First-principles data

PBEsol on HSE06 geometries gives an iron interstitial in diamond cubic Si (Fd$\bar{3}$m) (charge 0, spin 1, about Td symmetry, nucleus: Fe with 10 Si at 2.39 to 2.74 Å, part of the defect and with the most spin) (remark: transition-metal guests' couplings missed their lab check; the orbital term is left out, and may be large) an isotropic component of the ⁵⁷Fe A tensor of -14.6 MHz and an anisotropic ⁵⁷Fe hyperfine coupling constant b (A∥ = a + 2b) of 0.00 MHz.
r2SCAN on HSE06 geometries gives interstitial Fe in monoclinic HfO2 (P21/c) (charge +2, spin 2, about Ci symmetry, nucleus: Fe with 4 O at 1.94 to 1.98 Å and 2 Hf at 2.54 Å, part of the defect and with the most spin) (remark: transition-metal guests' couplings missed their lab check; the orbital term is left out, and may be large) an isotropic component of the ⁵⁷Fe A tensor of -8.38 MHz and an anisotropic ⁵⁷Fe hyperfine coupling constant b (A∥ = a + 2b) of -4.70 MHz.